DFT results

PBEsol predicts that rhombohedral BaBi2O6Zr in R-3 (at 4.5 GPa) has a volume of 16.2 A^3/atom.
SevenNet-l3i5 (machine-learned potential) predicts that monoclinic AgKO2 in C2/c has a volume of 20.9 A^3/atom.
PBEsol predicts that AlB3P4 in R3m has an average DOS within approximately ±0.2 eV of the Fermi level of 0.124 states/eV per atom.
HSE03 predicts that L10 manganese aluminum (-2.4% (110) biaxial strain, out-of-plane dimension fixed) (remark: doubtful; without LO-TO splitting) has a highest-frequency Γ mode without LO–TO splitting of 289 1/cm.
Stillinger-Weber (force field) gives Cd2HgZnSe4 in Cm (+0.8% biaxial strain in the (001) plane) a volume of 26.7 A^3/atom.
r2SCAN gives tetragonal ordered Mg0.4Cd0.6Se in I-4m2 a VRH shear modulus G of 16.21 GPa, an E_Hill of 44.00 GPa, a C11 of 78.66 GPa, a C12 of 30.96 GPa and a C13 of 45.07 GPa.
HSE06 predicts that tetragonal copper monoxide in P4_2/mmc (+4.5% (100) biaxial strain, out-of-plane dimension fixed) has an average DOS within approximately ±0.2 eV of the Fermi level of 0.391 states/eV per atom, a mean Fermi velocity ⟨vF⟩ of 3.789 10⁵ m/s, an energy relative to the unstrained structure of 48.20 meV per atom and a mean in-plane stress σ∥ (positive = tensile) of 13.90 GPa.
HSE06 predicts that orthorhombic MoNiSi3Zr in Amm2 has an average DOS within approximately ±0.2 eV of the Fermi level of 0.285 states/eV per atom, a VRH shear modulus G of 80.10 GPa, an E_Hill of 206.3 GPa, a Poisson's ratio from the Hill-averaged bulk and shear moduli of 0.288, a polycrystalline P-wave velocity of 6.598 km s⁻¹ and an aggregate shear-wave velocity VS of 3.603 km s⁻¹.